formula, space group, case, functional, result
orthorhombic strontium difluoride, -, sheared by +3.6% between the [001] and [010] axes, DFT (PBE), mean distance to the nearest neighbour 2.489 Å; shortest distance from F to its first shell of neighbours 2.470 Å; longest distance from F to its first shell of neighbours 2.650 Å
NbW2MoSe8, Pmm2, +1.5% biaxial (010) strain at constant perpendicular cell length, r2SCAN+D3(BJ), mean distance to the nearest neighbour 2.545 Å; shortest distance from W to its first shell of neighbours 2.532 Å; longest distance from W to its first shell of neighbours 2.553 Å
CSi2, P3m1, -, DFT (PBE), volume 13.0 Å³/atom
GdMn4Fe2Sn6, Cmm2, -, PBE+U, largest spin moment on one atom 7.050 μB
BVSi2, R3m, at 8 GPa, DFT (PBE), volume 11.9 Å³/atom
Fe2C, Pnnm, spins ferromagnetic, DFT (PBE), density of states within about 0.2 eV of the Fermi level 0.800 states/eV per atom; spin polarisation near the Fermi level -51.25 %; largest spin moment on one atom 1.577 μB
MnFePtNi5, P4/mmm, -1.5% biaxial strain in the (100) plane, DFT (PBEsol), lattice constant c 7.006 Å; density 10.99 g/cm³; mean distance to the nearest neighbour 2.472 Å; shortest distance from Ni to its first shell of neighbours 2.449 Å; longest distance from Ni to its first shell of neighbours 2.572 Å; strain normal to the (100) plane 1.700 %
Lu2GaAlO6, C2/m, -, MACE-MPA-0 (machine-learned potential), lowest optical phonon at the zone centre (negative if imaginary) -137.9 cm⁻¹